First-principles data

PET-OMat-S (machine-learned potential) gives intermetallic Fe$_2$CoNi (P4/mmm) a formation energy from the elements of 0.01 eV per atom. r²SCAN+D3(BJ) gives a freestanding sheet of ZrSnS$_4$ (zirconium tin sulfide) (P2/m) (1L) a formation energy from the elements of -1.08 eV per atom. DFT (LDA) predicts that a freestanding sheet of 1T-Nb$_2$CS$_2$ (1L) (remark: doubtful: it includes the strain energy of another functional's geometry) has a formation energy from the elements of -1.07 eV per atom. SevenNet-l3i5 (machine-learned potential) predicts that ordered Sn$_{0.125}$Si$_{0.1875}$Ge$_{0.6875}$ (Pm) has a formation energy from the elements of 0.06 eV per atom.